{"compound": "Cs2NaNbSe4", "space_group": "I-42m", "method": "r2SCAN", "energy of formation [eV per atom]": -1.30}